First-principles data

FeCoPd2AsP in I212121, #24 was studied in AM05 (remark: doubtful: it includes the strain energy of another functional's geometry), where its energy of mixing ΔE_mix (reference states: FeCoPd2P2 and FeCoPd2As2, both in space group P-4m2) equals -1.364 meV/atom.